Calculations on the (11-20) face of NiCoTaSi3 [R3m] (d_slab = 3.9 Å) with r2SCAN yield a surface energy γ of 2.06 J/m^2.

With optB88-vdW, we obtain for the (010) face of Ir3ZrMg2 [Cmmm] (d_slab = 20.1 Å) a density of states within about 0.2 eV of the Fermi energy of 0.426 states/eV per atom.

Calculations on the (100) face of InScYN3 [P4/nmm] (d_slab = 9.9 Å) with LDA yield a VBM depth below vacuum of 4.17 eV.

With PBEsol, we obtain for the (11-20) face of ordered MgSe0.5Te0.5 [R-3m] (d_slab = 6.0 Å) a surface energy γ of 0.77 J/m^2.